Computed values

* single Ar atom on free-standing single-layer 1H-WSe2 with a monovacancy in the upper Se plane: transition-state theory on HSE06-D3(BJ) on r2SCAN+rVV10 geometries (remark: not checked against measurements; bonds of the sheet break open; new bonds form within the sheet; rough, by a factor of ten or more; no tunnelling) log10 of the crossing frequency in s⁻¹ through a single pore from the gas at 1 bar, 25 °C -142.9, log10 of the crossing frequency in s⁻¹ through a single pore from the gas at 1 bar, 400 °C -60.0
* single Si atom on free-standing single-layer 1H-WS2 with a monovacancy in the upper S plane: transition-state theory on RPBE-D3(0) on r2SCAN+rVV10 geometries (remark: not checked against measurements; bonds of the sheet break open; the atom probably desorbs more easily than it passes; assumes that the spin changes freely; rough, by a factor of ten or more; no tunnelling) log10 of the escape rate through the sheet in s⁻¹ from where it lands coming from above, T = 25 °C -61.2, log10 of the escape rate through the sheet in s⁻¹ from where it lands coming from above, T = 400 °C -20.1
* one F atom on free-standing monolayer H-phase WS2 with the closest cross-face pair of S vacancies: transition-state theory on rev-vdW-DF2 on r2SCAN+rVV10 geometries (remark: not checked against measurements; bonds of the sheet break open; only between two bound sites, not for getting free; rough, by a factor of ten or more; no tunnelling) log10 of the jump frequency in s⁻¹ from the landing site over the through-membrane barrier at 25 °C -42.4, log10 of the jump frequency in s⁻¹ from the landing site over the through-membrane barrier at 400 °C -11.7
* one B atom on free-standing monolayer H-phase WS2 with the closest cross-face pair of S vacancies: transition-state theory on r2SCAN+rVV10 (remark: not checked against measurements; bonds of the sheet break open; only between two bound sites, not for getting free; leaving the opening costs more; rough, by a factor of ten or more; no tunnelling) log10 of the jump frequency in s⁻¹ from the landing site over the through-membrane barrier at 25 °C 0.3, log10 of the pre-exponential factor in s⁻¹ for permeation through the sheet starting where the guest lands, 25 °C 12.8, log10 of the jump frequency in s⁻¹ from the landing site over the through-membrane barrier at 400 °C 7.4, log10 of the pre-exponential factor in s⁻¹ for permeation through the sheet starting where the guest lands, 400 °C 12.9
* single Se atom on a pristine freestanding 1H-MoS2 monolayer: transition-state theory on r2SCAN+rVV10 (remark: not checked against measurements; bonds of the sheet break open; the guest pulls one of the sheet's atoms from its place; the atom probably desorbs more easily than it passes; rough, by a factor of ten or more; no tunnelling) log10 of the jump frequency in s⁻¹ from the landing site over the through-membrane barrier at 25 °C -106.1, log10 of the pre-exponential factor in s⁻¹ for permeation through the sheet starting where the guest lands, 25 °C 11.4, log10 of the jump frequency in s⁻¹ from the landing site over the through-membrane barrier at 400 °C -40.6, log10 of the pre-exponential factor in s⁻¹ for permeation through the sheet starting where the guest lands, 400 °C 11.4
* one F atom on free-standing monolayer h-BN with a Stone–Wales defect, two-sided asymmetry of the relaxed defect, with one side defined as upper: transition-state theory on r2SCAN+rVV10 (remark: not checked against measurements; bonds of the sheet break open; the atom heals the defect; rough, by a factor of ten or more; no tunnelling) log10 of the escape rate through the sheet in s⁻¹ from where it lands coming from above, T = 25 °C -46.8, log10 of the prefactor for crossing the barrier through the sheet in s⁻¹ (from where it lands from above, 25 °C) 12.2, log10 of the escape rate through the sheet in s⁻¹ from where it lands coming from above, T = 400 °C -13.8, log10 of the prefactor for crossing the barrier through the sheet in s⁻¹ (from where it lands from above, 400 °C) 12.3
* one B atom on free-standing monolayer H-phase MoS2 with the closest cross-face pair of S vacancies: transition-state theory on rev-vdW-DF2 on r2SCAN+rVV10 geometries (remark: not checked against measurements; bonds of the sheet break open; only between two bound sites, not for getting free; leaving the opening costs more; rough, by a factor of ten or more; no tunnelling) log10 of the jump frequency in s⁻¹ from the landing site over the through-membrane barrier at 25 °C 1.2, log10 of the jump frequency in s⁻¹ from the landing site over the through-membrane barrier at 400 °C 7.7
* one He atom on suspended single-layer 1H-MoSe2 with one upper-face Se replaced by O: transition-state theory on rev-vdW-DF2 on r2SCAN+rVV10 geometries (remark: not checked against measurements; rough, by a factor of ten or more; no tunnelling) log10 of the crossing frequency in s⁻¹ through a single pore from the gas at 1 bar, 25 °C -74.5, log10 of the crossing frequency in s⁻¹ through a single pore from the gas at 1 bar, 400 °C -29.3
* single N atom on free-standing single-layer 1H-WS2 with a monovacancy in the upper S plane: transition-state theory on RPBE-D3(0) on r2SCAN+rVV10 geometries (remark: not checked against measurements; a lower path may be missing; the atom probably desorbs more easily than it passes; rough, by a factor of ten or more; no tunnelling) log10 of the escape rate through the sheet in s⁻¹ from where it lands coming from above, T = 25 °C -108.7, log10 of the escape rate through the sheet in s⁻¹ from where it lands coming from above, T = 400 °C -40.8
* single F atom on a pristine freestanding 1H-WSe2 monolayer: transition-state theory on rev-vdW-DF2 on r2SCAN+rVV10 geometries (remark: not checked against measurements; the atom probably desorbs more easily than it passes; rough, by a factor of ten or more; no tunnelling) log10 of the jump frequency in s⁻¹ from the landing site over the through-membrane barrier at 25 °C -39.5, log10 of the jump frequency in s⁻¹ from the landing site over the through-membrane barrier at 400 °C -11.0
* one N atom on free-standing graphene with a six-atom hole (one ring) whose 6 rim atoms each carry one H: transition-state theory on r2SCAN+rVV10 (remark: not checked against measurements; bonds of the sheet break open; rough, by a factor of ten or more; no tunnelling) log10 of the jump frequency in s⁻¹ from the landing site over the through-membrane barrier at 25 °C -2.2, log10 of the pre-exponential factor in s⁻¹ for permeation through the sheet starting where the guest lands, 25 °C 12.9, log10 of the jump frequency in s⁻¹ from the landing site over the through-membrane barrier at 400 °C 6.3, log10 of the pre-exponential factor in s⁻¹ for permeation through the sheet starting where the guest lands, 400 °C 12.9